scandium trialuminide in Pm-3m, cleavage fracture on (111) planes, L12 structure, cut between atomic planes 2.36 Å apart, with Al and Sc outermost on both sides
functional: RPBE on rescaled r²SCAN geometries
remark: not checked against measurements
Griffith work of fracture after relaxation in a 1×1 in-plane cell (both fracture surfaces together): 2.21 J/m2
unrelaxed work of separation (both surfaces combined): 2.34 J/m2
σ_max of the rigid traction–separation curve (estimated at the r²SCAN peak position): 16.3 GPa

Cl-covered Si(001)-2×1, reaction SiH2(g) + Cl* → SiH2Cl* (insertion in a surface bond) at a surface Si atom, 2.36 nm² cell
functional: r²SCAN+rVV10
remark: not checked against measurements; no saddle was found
Ea (relative to the path's starting point): 0.00 eV